DFT results

Compound	Space group	Case	Method	Remark	Strontium-87 Fermi-contact hyperfine coupling [MHz]	b(⁸⁷Sr) (hyperfine convention A∥ = a + 2b) [MHz]
monoclinic ZrO2	P21/c	N on O's site next to Sr on Zr's site, charge +2, spin 1/2, on the O site with 3 Zr at a mean 2.09 Å, about C1 symmetry, nucleus: Sr with 7 O at 2.28 to 3.05 Å, part of the defect, 3.39 Å from the atom with the most spin	PBEsol on HSE06 geometries	the isotropic part lacks core polarization	-0.66	-0.18
ordered Hf0.5Zr0.5O2	Pc, monoclinic	Sr_Hf-Sr_Hf associate, polar orthorhombic phase, Hf and Zr in alternate (001) planes, charge -1, spin 1/2, about C1 symmetry, nucleus: Sr with 8 O at 2.22 to 2.70 Å, part of the defect, 2.28 Å from the atom with the most spin	r2SCAN on HSE06 geometries	this charge is never the stable one; the isotropic part lacks core polarization	-26.7	-8.28